DFT results

GGA-PBEsol run on LaO10Pd4Y3 (space group Pm, No. 6) (remark: without LO-TO splitting) finished: highest phonon wavenumber at q = 0 (without LO–TO splitting) = 605 1/cm
r²SCAN run on Ca4Ga6O13 (space group I-43m, No. 217) finished: atomic volume = 15.8 Å³/atom
HSE run on cristobalite-type AlO4P (space group I-4, No. 82), under uniaxial strain of +2.25% in the [100] direction, other dimensions fixed (remark: doubtful: two programs disagree under PBEsol) finished: average nearest-neighbor distance = 1.554 Å, minimum first-shell coordination distance d_min of P = 1.517 Å
PET-OMat-S (machine-learned potential) run on CaIr2SiP (space group I4mm) finished: ΔE_f = -0.90 eV/atom
r²SCAN run on 1T-CrSe2 finished: density of states within about 0.4 eV of the Fermi energy = 0.518 states/eV per atom, spin polarization around the Fermi energy = 53.02 %, highest spin moment of any atom = 2.764 μ_B
GFN1-xTB (tight binding) run on 2H-CSi, uniaxial strain ∥ [1-100]: -1.6% finished: energy relative to the unstrained structure = 3.229 meV/atom, stress along the uniaxial loading direction (positive for tension) = -5.705 GPa
GGA-PBEsol run on In2GaAlP4 (space group Pm) (remark: without LO-TO splitting) finished: highest phonon wavenumber at q = 0 (without LO–TO splitting) = 417 1/cm
GGA-PBEsol run on H6IrLa (space group R-3m, No. 166), +2.4% equibiaxial strain in (11-20) (remark: without LO-TO splitting) finished: highest phonon wavenumber at q = 0 (without LO–TO splitting) = 2072 1/cm